Calculated properties

At the r2SCAN level, 3C-SiC (F-43m) with Tl on 3.12% of the C sites (1.5×10²¹ cm⁻³) (periodic array of neutral dopants, at the undoped r2SCAN lattice, no spin-orbit coupling) (remark: not checked against measurements) shows a computed mean position of the lowest impurity band in the majority spin channel within the gap above E_VBM of 1.34 eV, a computed bottom of the lowest majority-spin impurity band in the gap, above the valence band edge of 1.19 eV, a computed top of the lowest majority-spin impurity-derived gap band above Ev of 1.68 eV, an occupied fraction of the lowest majority-spin defect band in the energy gap of 100 %, a PDOS weight on Tl of the lowest majority-spin in-gap impurity state of 30 % and a weight on atoms neighboring Tl of the lowest majority-spin impurity band in the band gap of 25 %.
According to r2SCAN, AlSb (F-43m) with O on 1.56% of the Sb sites (2.7×10²⁰ cm⁻³) (periodic array of neutral dopants, at the undoped r2SCAN+rVV10 lattice, site symmetry 3m, no spin-orbit coupling) (remark: not checked against measurements) has a computed mean position of the lowest impurity band in the majority spin channel within the gap above E_VBM of 0.27 eV, a computed bottom of the lowest majority-spin impurity band in the gap, above the valence band edge of 0.06 eV, a computed top of the lowest majority-spin impurity-derived gap band above Ev of 0.33 eV, an occupied fraction of the lowest majority-spin defect band in the energy gap of 100 %, a PDOS weight on O of the lowest majority-spin in-gap impurity state of 6 % and a weight on atoms neighboring O of the lowest majority-spin impurity band in the band gap of 24 %.
At the TASK on r²SCAN geometries level, Ge_N-doped cubic BN (F-43m) at 3.12% N-site occupancy (2.7×10^21 cm^-3) (periodically repeated neutral impurity with 3m point symmetry, at the pure host's r2SCAN lattice constants, SOC not included) (remark: not checked against measurements; another form is close in energy, and other methods may prefer it) shows a computed mean position of the lowest impurity band in the majority spin channel within the gap above E_VBM of 1.75 eV, a computed bottom of the lowest majority-spin impurity band in the gap, above the valence band edge of 1.53 eV, a computed top of the lowest majority-spin impurity-derived gap band above Ev of 2.20 eV, an occupied fraction of the lowest majority-spin defect band in the energy gap of 100 %, a PDOS weight on Ge of the lowest majority-spin in-gap impurity state of 34 % and a weight on atoms neighboring Ge of the lowest majority-spin impurity band in the band gap of 27 %.